Computed values

crystal  symmetry  case  method  surface formation energy [J/m²]
Ni(NO3)2  P-1  (101) surface  r2SCAN+U+rVV10  0.31
KNaTa₂O₆  Fm3̄m, no. 225  (311) surface  r2SCAN  1.14
SrO₂·8H₂O  P2/c, no. 13  (111) surface  r2SCAN  0.37
ScTi₆Ru₇  R3̄, no. 148  (43̄1̄1) surface  r2SCAN  2.96
Li₆TaSb₁₇O₄₈  C2, no. 5  (111̄) surface  r2SCAN  0.82
FePd₃  P3̄m1, no. 164  (0001) surface  r2SCAN  1.24
Ni₃Rh₂AgGa₄Bi  P4/nmm, no. 129  (001) surface, nonmagnetic calculation  r2SCAN  0.32
ordered Mg₀.₅Zn₀.₅O  I4̄2d, no. 122  (102) surface  r2SCAN  1.35